## β-Si3N4 [P63/m], Fe on Si's site, in its lowest form at each charge
HSE results
remark: the spin is unsure; the supercell may bias an open shell's anisotropy; not checked against measurements
formation energy sensitivity to equibiaxial tensile strain in the (001) plane for the defect with charge 0, ∂E_form/∂ε: -218 meV/%
strain derivative of the defect formation energy for uniaxial stress along [100] (tensile strain positive), charge state 0, minimum over defect orientations: -92 meV/%
strain derivative of the defect formation energy for uniaxial stress along [100] (tensile strain positive), charge state 0, maximum over defect orientations: -31 meV/%

## amorphous indium zinc oxide with an atomic In:Zn ratio of 2:1, O atom (bonded to 1 In and 2 Zn; to 1 In and 3 Zn without the defect; 2.39 Å from the defect) at an O vacancy holding two H (charge +2; as one H on metal and a hydroxyl; the missing O was bonded to 1 In and 2 Zn; nearest metals Zn at 1.7 Å, In at 2.1 Å, Zn at 2.5 Å, In at 3.4 Å and In at 3.5 Å)
HSE06 on r²SCAN geometries results
remark: such values missed their lab check; a learned potential made the glass
¹⁷O QCC (C_Q): 3.94 MHz

## SiH2I2* → SiH2I* + I* on Co-precovered Co/Si-terminated CoSi(100) (20.5 Co/nm²), lateral cell area: 1.17 nm²
rev-vdW-DF2 results
remark: further bonds break past the saddle
Si–I distance in the transition state, breaking bond: 2.68 Å
abs(ν_imag) at the TS, rigid slab: 122 cm^-1
net QTAIM charge on the adsorbate in the transition state: -0.01 e
ZPE difference between transition state and initial state: -0.04 eV

## gaseous Cu(hfac)2, name: bis(hexafluoroacetylacetonato)copper
binary-encounter-Bethe (BEB) theory on G0W0 levels//ωB97X-D3(BJ) results
remark: not checked against measurements
peak electron-impact total ionization cross section (TICS): 38.2 Å²
energy of the electron-impact ionisation cross-section maximum: 111 eV

## a-InGaZnO (In:Ga:Zn = 1:4:1), Ga atom (bonded to 4 O; 3.49 Å from the defect) at an O vacancy holding one H (charge +1; as H on metal; the missing O was bonded to 1 In, 1 Ga and 1 Zn; nearest metals Ga at 1.9 Å, In at 2.1 Å, Zn at 2.2 Å, Ga at 3.5 Å and Zn at 3.6 Å)
r²SCAN results
remark: such values missed their lab check; a learned potential made the glass
⁷¹Ga NMR quadrupolar coupling parameter C_Q: -14.7 MHz
η (EFG): 0.65

## anatase (TiO2), Ti-site Mn, charge +1, spin 2, about Cs symmetry, nucleus: O with 1 Mn at 1.88 Å and 2 Ti at 1.95 to 2.02 Å, 1.88 Å from the atom with the most spin, mean of 2 alike
HSE results
remark: a lower, rearranged state exists; a state with opposed spins is lower; the ground state is unsure
¹⁷O HFC principal value Aii (lowest in magnitude): -2.06 MHz
¹⁷O HFC principal value Aii (second largest in magnitude): 3.68 MHz
largest-magnitude principal value of the ¹⁷O hyperfine tensor: -10.3 MHz
core-polarization contribution to the ¹⁷O isotropic hyperfine coupling constant: 2.44 MHz

## Ta2AlC [P63/mmc], Al-site Sn
r²SCAN results
remark: not checked against measurements
Sn impurity formation energy, referenced to bulk Sn and bulk Al: 0.65 eV

## a-InGaZnO (In:Ga:Zn = 2:1:1), O atom (bonded to 2 In and 1 Ga; 3.75 Å from the defect) at an O vacancy holding one H (charge -1; as H on metal; the missing O was bonded to 2 In and 1 Ga; nearest metals In at 2.0 Å, In at 2.1 Å, Ga at 2.1 Å, Zn at 2.7 Å and Zn at 3.2 Å)
r²SCAN results
remark: not checked against measurements; a learned potential made the glass; it may ionize in a larger cell; metals trap two of the electrons, and in HSE06 such forms are almost never as stable as charge +1; without the cell's charged background, about 0.2 eV higher per unit of positive charge; with the core hole its sign may differ
initial-state O 1s core-level binding energy shift relative to the O average in the defect-free film: 0.25 eV
initial-state O 1s core-level binding energy shift relative to the same atom in the defect-free structure: 0.09 eV

## amorphous Ga-Zn oxide (Ga:Zn = 1:2), Ga atom (bonded to 4 O; 2.72 Å from the defect) at interstitial H (charge -1; as a hydroxyl; nearest metals Zn at 2.5 Å, Zn at 2.6 Å, Ga at 2.7 Å, Zn at 2.7 Å and Ga at 2.7 Å)
LAK on r²SCAN geometries results
remark: such values missed their lab check; a learned potential made the glass; metals trap two of the electrons, and in HSE06 such forms are almost never as stable as charge +1; includes a lasting rearrangement of the glass
⁷¹Ga NMR quadrupolar coupling parameter C_Q: 19.0 MHz

## an adatom of Zn on free-standing monolayer 2H-MoS2
rev-vdW-DF2 results
remark: not checked against measurements
formation enthalpy of the neutral defect relative to hcp Zn: 0.94 eV

## bulk CaO [Fm-3m], etch reaction CaO(s) + 2 HCl(g) + TMEDA(g) → CaCl2(TMEDA)(g) + H2O(g) (TMEDA = tetramethylethylenediamine)
r²SCAN+rVV10 results
ΔE_rxn per atom removed (overall reaction): -1.11 eV

## amorphous gallium zinc oxide with an atomic Ga:Zn ratio of 2:1, O atom (of a hydroxyl; neighbours Ga at 2.00 Å (which has 5 O), Ga at 2.14 Å (5 O), Zn at 2.15 Å (4 O); H at 0.976 Å; 0.98 Å from the defect) at interstitial H (charge -1; as a hydroxyl; nearest metals Ga at 2.5 Å, Zn at 2.6 Å, Ga at 2.7 Å, Zn at 2.7 Å and Zn at 2.9 Å)
r²SCAN results
remark: such values missed their lab check; a learned potential made the glass; metals trap two of the electrons; includes a lasting rearrangement of the glass
¹⁷O QCC (C_Q): -5.75 MHz
η (EFG): 0.46

## α-cristobalite SiO2(101) with 4.9 single silanols per nm², etch step (*O)2TiF2 + HF(g) + H2O(g) → (*O)TiF3 + *OH + H2O(g) (HF breaking the Ti-O back bond, with H2O as the proton's relay; once the site has reacted with 1 HF; Ti in place of the reacting Si atom; the site also has a dative bond to *OH), 1.63 nm² cell
RPBE//r²SCAN+rVV10 results
remark: not checked against measurements; the path runs on past a lower adduct
overall reaction energy (isolated reactants to isolated products): -0.12 eV
energy of reaction from infinitely separated reactants to surface-bound products prior to desorption: -0.35 eV
desorption energy of the gas-phase product: 0.23 eV

## cubic In2O3, defect pair of a vacancy on the In sublattice and O-site F, In site, CN = 6 (O), d_avg = 2.19 Å, M = 2 μB (q = +2), 1 μB (q = +1)
HSE06 + one-dimensional multiphonon theory results
remark: the same atoms are lower as another defect; the carrier changes its orbital on the way; the host also self-traps holes; from an extrapolated curve; the repulsion is overstated; such values missed their lab check badly, and real capture can be far faster
hole-capture cross section of the +1 charge state at 300 K, direct multiphonon process: 1.1e-21 cm²
hole-capture cross section of the +1 charge state at 150 K, direct multiphonon process: 1.8e-23 cm²
hole-capture cross section of the +1 charge state at 450 K, direct multiphonon process: 7.5e-21 cm²
hole capture coefficient Cp at 300 K by direct multiphonon capture, initial charge state +1: 5.8e-15 cm³/s
activation energy of the hole capture cross section near 300 K for charge state +1: 0.13 eV

## Mo [Im-3m], Ti-F pair (Ti on Mo's site and F off-centre on a vacant Mo site), 108-site supercell, 3.79 Å apart, on lattice sites 4.46 Å apart, sharing 2 host neighbours, F beside 5 Mo
RPBE on rescaled r²SCAN geometries results
remark: the same calculation in r2SCAN missed its lab check on indium's pairs in Cu and Ag; may include binding to the vacancy beside F
pair binding energy (positive when binding is favorable): -0.018 eV

## monoclinic ZrO2, Zr-site Mn, total spin moment of 3 μB in the 0 charge state and 4 μB in the -1 charge state
DD-r²SCAN results
remark: such values missed their lab check
Franck–Condon shift dFC in charge state 0, from the geometry of charge state -1: 1.25 eV
Huang–Rhys factor for lattice relaxation after the charge-state change -1 → 0, evaluated in charge state 0: 26
effective mode energy in charge state 0, one-dimensional 0/-1 configuration coordinate: 43 meV
Franck–Condon shift dFC in charge state -1, from the geometry of charge state 0: 1.42 eV
Huang–Rhys factor for lattice relaxation after the charge-state change 0 → -1, evaluated in charge state -1: 31
effective mode energy in charge state -1, one-dimensional 0/-1 configuration coordinate: 41 meV

## reaction Ir(EtCp)(cod)(g) + 26/5 N2H4(g) → Ir(s) + 52/5 HCN(g) + 13/2 H2(g) + 23/5 CH4(g), cod: 1,5-cyclooctadiene
r²SCAN+rVV10//rev-vdW-DF2 results
remark: this method missed its lab check, putting depositions too far uphill
reaction energy (electronic): 9.36 eV
ΔG_rxn (200 °C, each gas at 1 bar): -4.19 eV
ΔG_rxn (300 °C, each gas at 1 bar): -6.47 eV
ΔG_rxn (400 °C, each gas at 1 bar): -8.77 eV

## SiO2 over Si3N4, Si atom (bonded to 4 N at 1.64 to 1.84 Å; 1.6 Å from the defect's centre; 3.9 Å into the amorphous Si3N4 from the interface) at an N dangling bond (backed by two Si) (charge -1; 4.4 Å into the amorphous Si3N4 from the interface) in a stack
PBEsol ΔSCF on HSE06 geometries results
remark: atoms' shifts narrowly missed their lab check; one small model of the interface; the frozen core made Si's shifts 12% too large in test molecules
Si 2p BE shift vs. the same atom without the defect: -1.29 eV
Si 2p binding-energy shift excluding final-state screening, vs. the same atom with no defect: -1.24 eV
ΔEB^final(Si 2p), screening term only, vs. the same atom without the defect: -0.05 eV

## polar orthorhombic HfO2 [Pca21], defect pair of an O interstitial and Hf-site Si, charge +1, spin 1/2, about C1 symmetry, nucleus: O with 1 O at 1.31 Å and 2 Hf at 2.25 to 2.26 Å, 1.31 Å from the atom with the most spin
DD-PBE0 on HSE06 geometries results
remark: the electron may be partly the host's own
isotropic ¹⁷O hyperfine constant A_iso: -22.8 MHz
anisotropic ¹⁷O hyperfine coupling constant b (A∥ = a + 2b): -53.7 MHz
nuclear quadrupole coupling constant of ¹⁷O: -15.3 MHz
Voronoi spin population of the atom: 0.292 electrons

## amorphous In-Ga-Zn oxide (In:Ga:Zn = 5:1:6), O atom (bonded to 2 In and 2 Zn; 2.45 Å from the defect) at interstitial H (charge +1; as a hydroxyl; nearest metals Zn at 2.5 Å, Zn at 2.5 Å, Zn at 2.5 Å, Zn at 2.6 Å and Zn at 2.8 Å)
HSE06 on r²SCAN geometries results
remark: such values missed their lab check; a learned potential made the glass; includes a lasting rearrangement of the glass
¹⁷O QCC (C_Q): -2.00 MHz

## c-BN, C in an interstitial position, charge state -1, 1 unpaired electron, free-carrier scattering neglected, defect concentration 1 × 10²⁰ cm⁻³, T = 300 K, RTA
HSE06 (partly with r²SCAN force constants) + T-matrix and Boltzmann transport results
remark: the same calculation in r2SCAN missed its lab check on dopants that give free carriers; the defect's scattering is probably a little low; leaves out scattering by the defect's spin or reorientation; from a small supercell, whose images affect the defect strongly
upper cutoff frequency for 50% of the cumulative phonon thermal conductivity: 6.2 THz
MFP below which phonons contribute 50% of the lattice thermal conductivity: 490 nm

## RuOF4(ads) → RuF4(ads) + O(ads) on Ru(0001) at an O precoverage of 9.8 nm⁻², lateral cell area: 1.02 nm²
rev-vdW-DF2 results
Ru–O distance in the transition state, breaking bond: 2.48 Å
abs(ν_imag) at the TS, rigid slab: 196 cm^-1
net QTAIM charge on the adsorbate in the transition state: -1.53 e
ZPE difference between transition state and initial state: -0.02 eV

## F⁻-induced Nb–O bond scission in the Nb2O5 model cluster NbO(OH)2-ONbO(OH)2 in water, 1 M etchant, 3 more waters treated explicitly, bond from the metal to the incoming group forms first
ωB97M-V/SMD//B3LYP-D4 results
remark: this method missed its lab check; rough, as its top isn't a saddle; the metal has fewer neighbors than in many solids, so may react far more easily than its film; the metal may hold too few waters; ωB97M-V's barriers on metals are below measured ones; forms with a further bridge, which can be much lower, were left out
overall free-energy barrier ΔG‡ (25 °C, largest climb from the reactants or any earlier minimum): 43.1 kJ/mol
log₁₀(k_TST/s⁻¹) per bond (25 °C, [etchant] = 1 M): 5.3

## a-InGaZnO (In:Ga:Zn = 3:2:1), O atom (bonded to 1 In and 2 Ga; to 2 In and 2 Ga without the defect; 3.04 Å from the defect) at an O vacancy holding one H (charge -1; as H on metal; the missing O was bonded to 1 In, 1 Ga and 1 Zn; nearest metals In at 1.7 Å, Ga at 1.8 Å, Ga at 2.7 Å, Ga at 3.1 Å and In at 3.7 Å)
LAK on r²SCAN geometries results
remark: such values missed their lab check; a learned potential made the glass; metals trap two of the electrons, and in HSE06 such forms are almost never as stable as charge +1; includes a lasting rearrangement of the glass
¹⁷O QCC (C_Q): 4.63 MHz

## hydroxylated h-La2O3(0001) with 10.0 OH nm⁻², O atom (in C3H8AlO2; bonded to H and Al; accepting an H bond from O) of the adsorbed product of the step O-AlMe(OiPr)* + H2O → O-Al(OH)(OiPr)* + CH4 (earlier: AlMe2(OiPr) monomer binds at O-H and loses Me as CH4), surface coverage 0.83 nm⁻²
PBEsol ΔSCF on r²SCAN+rVV10 geometries results
remark: not checked against measurements; one of several forms of this termination; the surface is metastable, as it has a lower form; the product may have lower forms; a little less sure, as it converged slowly
XPS chemical shift of O 1s vs. O bonded to 2 H in H2O(g): -4.12 eV

## hydroxylated α-Al2O3(0001) surface with 15.3 bridging OH groups per nm², C atom (bonded to 3 H and C; one of 6 alike) of intact adsorbed In(acac)3, surface coverage 0.73 nm⁻²
r²SCAN on r²SCAN+rVV10 geometries results
ground-state q_Bader(C): -0.01 e
final-state Bader charge of C, including the core-hole charge: -1.12 e
adsorbate's uptake of Bader electrons in response to core ionisation (overstates the charge transfer): 0.08
peak-to-peak variation of the initial-state carbon 1s shift among like atoms: 0.28 eV

## bare GaAs(110), C atom (bonded to 2 H, O and C; one of 4 alike) of intact adsorbed Si(OEt)4, coverage 0.74 per nm²
r²SCAN ΔSCF on r²SCAN+rVV10 geometries results
remark: not checked against measurements; less sure, as electrons probably drifted into a level that the hole pulls down
C 1s core-electron binding-energy shift referenced to the C with 2 H, O and C neighbours in gas-phase tetraethoxysilane: -0.31 eV
final-state (screening) part of the C 1s shift (relative to C bonded to 2 H, O and C in gaseous Si(OEt)4): -1.77 eV

## tetragonal SrTiO3, Ti-site Ru, charge 0, spin 1, about C1 symmetry, nucleus: Ti with 6 O at 1.87 to 2.04 Å, 3.92 Å from the atom with the most spin
r²SCAN on HSE06 geometries results
remark: not checked against measurements; some of the distortion may be the host's own
nuclear quadrupole coupling constant CQ of ⁴⁷Ti: 11.6 MHz

## Si3Ge (P-4m2) with Sn on 1.04% of the Si sites (3.8×10²⁰ cm⁻³), ordered alloy, periodic array of neutral dopants, site beside 2 Si and 2 Ge, at the undoped r2SCAN lattice, site symmetry mm2, no spin-orbit coupling
HSE06 on r²SCAN geometries results
remark: not checked against measurements; another form is close in energy, and other methods may prefer it
ΔE_VBM (doped minus undoped, host cores aligned): 0.021 eV
spectral weight PKm(k) of the valence band edge state: 98 %
tin character of the valence band edge: 2.2 %
ΔEC on doping (host-core aligned): -0.001 eV
remaining spectral weight at the bottom of the conduction band: 99 %
percentage contribution of tin to the conduction band minimum (CBM): 0.8 %

## Ag interstitial in a-Si4O5N2, q = +1 e, averaged over the simulation cells
r²SCAN+rVV10 on r²SCAN geometries results
remark: not checked against measurements; a learned potential made the glass
migration barrier over 10 Å from the lowest-energy site: 0.98 eV

## free-standing ML GaS containing one (CH)_S center
dielectric-dependent range-separated hybrid r²SCAN results
remark: such values missed their lab check
(0/1+) donor level above the valence band: 1.05 eV
(0/1+) donor level below the conduction band: 3.24 eV
ε(+1/0) − E_vac: -6.29 eV
(1-/0) acceptor level above the valence band: 1.46 eV
(1-/0) acceptor level below the conduction band: 2.83 eV
ε(0/-1) − E_vac: -5.88 eV

## amorphous Ga2O3, O atom (bonded to 3 Ga; 2.45 Å from the defect) (the lower in shift of 2 such) at an O vacancy holding two H (charge 0; as two H on metals; the missing O was bonded to 3 Ga; nearest metals Ga at 1.9 Å, Ga at 2.2 Å, Ga at 2.6 Å, Ga at 2.7 Å and Ga at 2.9 Å)
r²SCAN results
remark: not checked against measurements; a learned potential made the glass; with the core hole its sign may differ
initial-state O 1s core-level binding energy shift relative to the O average in the defect-free film: 0.39 eV
initial-state O 1s core-level binding energy shift relative to the same atom in the defect-free structure: 0.10 eV